When the magnesium tantalum antimonide MgTaSb (P4/nmm) is calculated with rev-vdW-DF2, the heat of formation is -0.1 eV/atom.
When Hf4RhAu intermetallic (P4/mmm) is calculated with LDA+SOC, the calculated bandgap energy is 0.0 eV.